Computed values

Q: What does DD-PBE0 on HSE06 geometries give for the complex formed by a Te dopant on a P site and H in an interstitial position in GaP (charge +1, spin 1/2, about Cs symmetry, nucleus: Ga with 3 P at 2.32 to 2.36 Å, 1 H at 2.61 Å and 1 Te at 2.66 Å, 3.69 Å from the atom with the most spin) (remark: this charge is never the stable one; the isotropic part lacks core polarization)?
A: The Fermi contact term for ⁶⁹Ga is 319 MHz and the Ga-69 dipolar hyperfine constant A_dip (A∥ = A_iso + 2A_dip) is 10.4 MHz.

Q: What does r2SCAN ΔSCF on r2SCAN+rVV10 geometries give for a C atom (in CH3; bonded to 3 H, and to Zn of the surface) of reacted GaMe3 (split into C2H6Ga (on F and O) and CH3 (on Zn)) on wurtzite ZnO(101̄0) fluorinated to 11.9 F/nm² (θ = 0.75 nm⁻²) (remark: its lab check passed, but had no case like this; the surface is metastable, as it has a lower form; other products may be lower)?
A: The C 1s core ionization energy (relative to the vacuum level of the surface with no adsorbate, calibrated using one experimental peak) is 289.90 eV.

Q: What does rev-vdW-DF2 give for the band of the symmetric stretch of H bonded to B and Ge (one mode per cell) at the reacting site after the step B2H6(g) → BH3* + BH3(g) (at two bonded surface atoms (bare Ge and bare Ge)) on otherwise H-covered Si(110) (1.3 nm² cell) (remark: the product may have lower forms)?
A: The harmonic vibrational wavenumber ν̃ is 1701 cm⁻¹.

Task: estimate the HISS result for H_i at the SiO₂/Al₀.₂₅Ga₀.₇₅N interface for both polarities of Al₀.₂₅Ga₀.₇₅N (2.4 Å into the amorphous SiO2 from interface 1, the metal face, (0001), of Al0.25Ga0.75N against SiO2, bonded to 1 O at charge +1, bonded to 1 Al + 1 Si at charge -1) (remark: one site in one model; the H stays a proton, with its electrons on the stack's own atoms; its depth differs with its charge; the same calculation in HSE06 missed its lab check).
Answer: disproportionation energy U_eff for 2 D^q → D^(q+1) + D^(q−1), q = 0 -2.15 eV

Task: estimate the r2SCAN result for Sb substituting for Si at the coincidence interface of tetragonal MoSi2(110) with N-terminated TiN(111) (one solute atom per 0.71 nm², matched at 4:9 surface cells, rotated by 0.1°, TiN strained by 0.9% and 0.6%) (remark: not checked against measurements; an idealized interface, with no sites tried inside the TiN; the fracture surfaces are metastable).
Answer: energy of segregation to the TiN free surface created by fracture, from a substitutional site in bulk MoSi₂ (negative if exothermic) -1.74 eV

Task: estimate the r2SCAN+rVV10 result for Ti-substituted 2H-MoS₂ (P63/mmc, 2% of Mo replaced, N_Ti = 3.7×10²⁰ cm⁻³) (bulk layered crystal, ordered array of neutral dopants, lattice fixed at undoped r2SCAN+rVV10, site symmetry -6m2) (remark: not checked against measurements).
Answer: mean bond distance between the titanium atom and its first neighbours 2.411 Å, Ti displacement from the substitutional site 0.00 Å and mean undoped-host bond length at the substitution site 2.405 Å

Q: What does LDA + Kubo-Greenwood on PBEsol geometries give for disorder due to antisite defects in AlCo [Pm3̄m] (LRO parameter S = 0.00 (S = 1 ordered, S = 0 random), ferromagnetic starting moments, static lattice, direction-averaged, two-current model with spin channels in parallel) (remark: not checked against measurements; spin mixing could raise it; the lattice partly rebuilt itself on relaxing; a cell changed shape, which a film might not allow)?
A: The ρ0 is 152 uOhm cm.

Q: What does ωB97M-V/C-PCM//B3LYP-D4 give for the Si-Si bond rupture of SiH-Si under attack by OH⁻ (with N(CH₃)₄⁺) in aqueous solution, at a corner of a ten-atom cage of silicon with H caps, as on a (111) face (cluster model) (3 additional explicit water molecules, 1 M preassociated etchant, associative pathway) (remark: this method missed its lab check)?
A: The Gibbs free energy barrier at 25 °C (largest rise from the reactants or any preceding minimum) is 44.9 kJ/mol and the log10 k (Eyring, per bond, k in s⁻¹, 25 °C, 1 M preassociated etchant) is 4.9.

Q: What does ωB97X-D3(BJ) give for MoOCl₄ + HCOOH → Mo(HCOO)(OH)Cl₄ (addition, gas phase) (remark: a species has a lower, rearranged form)?
A: The 298 K reaction entropy at 1 bar is -150.1 J/(mol K) and the reaction zero-point energy change ΔE_ZPE is -0.3 kJ/mol.

Q: What does PBEsol give for a single carbon atom on the (110) face of aluminum (remark: not checked against measurements)?
A: The atomic adsorption energy with respect to the isolated atom (negative means binding) is -7.300 eV.

Task: estimate the r2SCAN+rVV10 result for the reaction Y-O + NH3 → Y-NH2 + H-O of one molecule with one Y-O bond in Y₂Si₂O₇ glass (representative Y–O bond of 2.37 Å, attacked Y 7-coordinated by O, leaving O bonded to 1 Si and 2 Y at 87° and 129° to the bond, transition state) (remark: a learned potential made the glass; other bonds change too; the attacked bond doesn't fully break).
Answer: interatomic distance from the attacked Y center to the leaving-group O 2.68 Å, d(Y–N) between the attacked atom and the N from the molecule 2.35 Å, interatomic distance between the reacting molecule's N and the migrating H 1.73 Å and distance between the leaving O and the transferred H 1.01 Å

Task: estimate the HSE06 result for nitrogen vacancy near the SiO₂/GaN(11̄00) interface (6.2 Å into the GaN from interface 1, at a site bonded to 4 Ga, Fermi level at the VBM of GaN, against N2 molecules) (remark: one site in one model; not checked against measurements).
Answer: formation energy of the +3 charge state 0.22 eV, formation energy of the +2 charge state 0.69 eV, formation energy of the +1 charge state 1.10 eV, formation energy of the 0 charge state 4.03 eV and formation energy of the -1 charge state 7.11 eV

Task: estimate the HSE06 result for the complex formed by a Hf dopant on an Al site and a Ti dopant on an Al site in AlN (charge -1, spin 3/2, about C1 symmetry, nucleus: Hf with 4 N at 2.02 to 2.15 Å, part of the defect, 2.75 Å from the atom with the most spin) (remark: the ground state is unsure).
Answer: spin-up minus spin-down electron count in the atom's Voronoi cell 0.456 electrons, atomic s spin population ρs (PAW sphere) 0.006 electrons, spin-up minus spin-down p occupation in the atom's PAW sphere 0.017 electrons and d-projected spin magnetization within the atom's PAW sphere 0.285 electrons

Q: What does r2SCAN+rVV10 give for the reaction Si2H6(g) + H* → Si2H5* + H2(g) (exchange with a surface group; the molecule's Si atom gives one of its own H atoms to the leaving group, and takes the surface's) at a surface Sn atom next to Ge on Ge(001)-(2×1):H (surface supercell of 2.56 nm²)?
A: The Si-Sn bond length of the newly formed bond in the product is 2.58 Å and the Si-H bond length of the newly formed bond in the product is 1.49 Å.

Q: What does PBEsol on r2SCAN+rVV10 geometries give for a zero-bias MIM junction of FE ZrO₂(111) (Pca2_1) with Ru(0001) on both sides (6 cation planes thick, hcp Ru strained to fit the film, abrupt single-domain model, polarization counted from cubic fluorite, with 1/2 H added for each outermost cation at its top interface, polarized away from the top interface) (remark: not checked against measurements)?
A: The Ez in the film (+z along the out-of-plane polarization) is 0.9 MV/cm.

Task: estimate the r2SCAN+rVV10 result for a surface Rh atom (bonded to 9 Rh, and to N of the adsorbate; 0.1 Å above the adsorbate-free surface's top heavy atom) beside intact adsorbed HNEt2 on bare Rh(111) surface (θ = 1.01 nm⁻²).
Answer: d_min(Rh–Rh) 2.69 Å, length of the longest rhodium–rhodium bond 2.75 Å and interatomic distance of the Rh-N bond (substrate to adsorbate) 2.16 Å

Task: estimate the G0W0@ωB97X-D3(BJ)//ωB97X-D3(BJ) result for gaseous Hdmae (name: 2-dimethylaminoethanol).
Answer: binding energy of occupied level 13, counted from the highest, with levels of like energy grouped 19.5 eV

Task: estimate the RPBE result for diffusion of Re along the Ru(0001)–TiN(111) coincidence boundary, TiN being Ti-terminated (16:13 surface unit cells, twist angle 13.9°, in-plane strain in TiN of 0.3% and 0.3%) (remark: the same calculation in r2SCAN missed its lab check; an idealized interface).
Answer: energy of Re in the substitutional position above its ground-state configuration there 0.00 eV and energy of the Re_Ru–v_Ru pair above the most favourable Re configuration there 1.60 eV

Q: What does G0W0@ωB97X-D3(BJ)//ωB97X-D3(BJ) give for gaseous SnHI2 (name: hydridodiiodotin) (remark: not checked against measurements)?
A: The binding energy of occupied level 7, counted from the highest, with levels of like energy grouped is 11.7 eV, the binding energy of occupied level 8, counted from the highest, with levels of like energy grouped is 12.3 eV, the binding energy of occupied level 9, counted from the highest, with levels of like energy grouped is 15.7 eV, the binding energy of occupied level 10, counted from the highest, with levels of like energy grouped is 16.3 eV, the binding energy of occupied level 11, counted from the highest, with levels of like energy grouped is 21.0 eV and the binding energy of occupied level 12, counted from the highest, with levels of like energy grouped is 21.5 eV.

Q: What does HSE06 give for K on Mg's site in MgAl2O4 spinel [Fd-3m] (with the pure elements as reservoirs) (remark: not checked against measurements)?
A: The defect formation energy of the -1 charge state for EF at the valence band edge is 9.41 eV.

Q: What does rev-vdW-DF2 give for the band of the C-H stretch of CH2 bonded to two C (mixed with the symmetric C-H stretch of CH2 bonded to two C; one mode per cell) at the reacting site after the step O-H* + Ir(EtCp)(cod) → O-Ir(cod)* + EtCpH (cod = 1,5-cyclooctadiene) on hydroxylated (101) face of α-cristobalite SiO₂ with 4.9 OH nm⁻² present as single silanols (simulation cell of 1.6 nm²) (remark: not checked against measurements; the product may have lower forms)?
A: The infrared intensity per cell for polarization perpendicular to the surface is 1.4 km/mol.

Q: What does HSE06 give for a vanadium dopant on a Nb site in ferroelectric NbLiO₃ [R3c] (remark: a further charge may be stable; the carriers may be the host's own; a charge may not be stable; this method missed its lab check)?
A: The highest stable charge state is 4 e.

Task: estimate the r2SCAN+rVV10//rev-vdW-DF2 result for cyclo[CCHCHCHCH]_ads → cyclo[CCCHCHCH]_ads + H_ads at the Hf/N-terminated HfN(100) surface (remark: the same calculation in rev-vdW-DF2 missed its lab check).
Answer: forward activation barrier from the adsorbed reactant 1.66 eV

Task: estimate the r2SCAN+rVV10//rev-vdW-DF2 result for CH₂CH₂I(ads) on I-precovered Ru(0001) with an I areal density of 4.9 × 10^14 cm⁻² (A = 1.02 nm²) (remark: the same calculation in rev-vdW-DF2 missed its lab check on clean surfaces; an adsorbed state may be short-lived).
Answer: formation energy referenced to gas-phase CH₄, HI and H₂ 1.42 eV

Task: estimate the r2SCAN result for an O atom (bonded to 1 In and 3 Zn; to 1 In and 4 Zn without the defect; 3.96 Å from the defect) at an O vacancy (charge +2; the missing O was bonded to 1 Ga and 3 Zn; nearest metals Zn at 2.2 Å, Ga at 2.2 Å, Zn at 2.2 Å, Zn at 2.6 Å and Ga at 3.2 Å) in amorphous In-Ga-Zn-O (In:Ga:Zn = 2:1:3) (remark: not checked against measurements; a learned potential made the glass; includes a lasting rearrangement of the glass; without the cell's charged background, about 0.2 eV higher per unit of positive charge; with the core hole its sign may differ).
Answer: O 1s binding energy shift in the initial-state approximation, relative to the O mean in the pristine film 0.40 eV and initial-state O 1s core-level binding energy shift relative to the same atom in the defect-free structure -0.18 eV

Q: What does r2SCAN+rVV10//rev-vdW-DF2 give for the dissociation of adsorbed SiH₂Cl₂ into adsorbed SiH₂Cl and Cl on W-covered, Si-terminated tetragonal WSi₂(112) (18.5 W nm⁻²) (A = 1.24 nm²) (remark: the same calculation in rev-vdW-DF2 missed its lab check on clean surfaces' barriers; the layer is metastable; only an estimate, as no saddle converged; it binds differently on the clean surface; further bonds break past the saddle)?
A: The transition-state destabilization relative to the clean surface, both energies referenced to the gas (positive = less stable) is -4.45 eV.

Task: estimate the binary-encounter-Bethe (BEB) theory on G0W0 levels//ωB97X-D3(BJ) result for gaseous Sn(tBu)(NMe2) (name: (tert-butyl)(dimethylamido)tin) (remark: not checked against measurements).
Answer: electron-impact TICS at 50 eV 24.8 Å², electron-impact TICS at 70 eV 25.6 Å², electron-impact TICS at 100 eV 24.4 Å², electron-impact TICS at 200 eV 18.8 Å², electron-impact TICS at 500 eV 10.8 Å² and electron-impact TICS at 1000 eV 6.48 Å²

Q: What does TASK on r2SCAN geometries give for Hf-doped InP (F-43m, 6.1×10²⁰ cm⁻³, 3.12% of In sites substituted) (regular array of uncharged dopant atoms, r2SCAN+rVV10-optimized cell of the undoped host, spin-orbit effects omitted) (remark: not checked against measurements)?
A: The calculated band center of the majority-spin Hf d states within the gap relative to E_VBM is 1.93 eV, the calculated lower band edge of the majority-channel Hf d gap level with respect to the VBM is 1.86 eV, the calculated maximum energy of the majority-spin Hf d-derived gap states above the VBM is 2.03 eV, the fractional occupation of the majority-spin Hf d level within the gap is 50 % and the PDOS weight on Hf of the majority-spin Hf-d in-gap state is 58 %.

Q: What does DD-PBE0 on HSE06 geometries give for the complex formed by a Mg dopant on an In site and a Ti dopant on an In site in bixbyite In₂O₃ (charge +1, spin 1/2, on the In site with 6 O at a mean 2.18 Å and the In site with 6 O at a mean 2.19 Å, about C1 symmetry, nucleus: In with 5 O at 2.10 to 2.20 Å, 2.63 Å from the atom with the most spin) (remark: a lower, rearranged state exists; the isotropic part lacks core polarization)?
A: The Fermi contact hyperfine parameter a of ¹¹⁵In is -122 MHz and the anisotropic ¹¹⁵In hyperfine interaction constant b (A∥ = a + 2b) is 1.15 MHz.

Task: estimate the HSE06 result for F on O's site in amorphous In-Ga oxide (In:Ga = 1:1) (at an O site originally bonded to Ga at 1.90 Å, Ga at 1.92 Å, In at 2.24 Å, Fermi level at the conduction band minimum, against ½F2 and ½O2) (remark: a learned potential made the glass; not checked against measurements; one site in one model; may include the glass's own relaxation).
Answer: energy required to form the defect in charge state +1 -0.93 eV

Q: What does HSE06//r2SCAN+rVV10 give for the removal of one surface atom as GeH(g) on 6.5 HF nm⁻² on initially bare Si₀.₅Ge₀.₅(100) with p(2×2) buckled dimers (cell area 1.23 nm²) (remark: not checked against measurements; a rebuilt layer, which a real surface needn't reach; an upper bound; one random arrangement of the alloy)?
A: The E_removal (easiest site found, any ligands from the surface) is 4.58 eV.

Q: What does DD-PBE0 on r2SCAN+rVV10 geometries give for perovskite SrHfO₃:La,Li (1 La_Sr + 1 Li_Sr per 8 f.u.) (Pm-symmetry configuration, lowest in energy of those found, stress σ = 0) (remark: not checked against measurements)?
A: The calculated energy band gap is 6.45 eV.